First-principles data

- Ga2InMn9 (space group P-62m, hexagonal), +2% biaxial strain in the (0001) plane, other dimensions held: SCAN density of states within about 0.4 eV of the Fermi level 0.862 states/eV per atom, spin polarisation near the Fermi level 25.66 %, largest spin moment on one atom 3.200 μB
- Mo2ReS8V (space group Pmm2, orthorhombic), +2.4% biaxial strain in the (010) plane: PBE+D3(BJ) density of states within about 0.4 eV of the Fermi level 0.397 states/eV per atom, energy relative to the unstrained cell 12.83 meV/atom, mean in-plane stress, positive in tension 5.207 GPa
- Ir3O8W (space group Cmmm, orthorhombic): LDA density of states within about 0.4 eV of the Fermi level 0.443 states/eV per atom
- RuPtCu2Al8 (space group C2), +1% biaxial strain in the (001) plane: revPBE density of states within about 0.4 eV of the Fermi level 0.452 states/eV per atom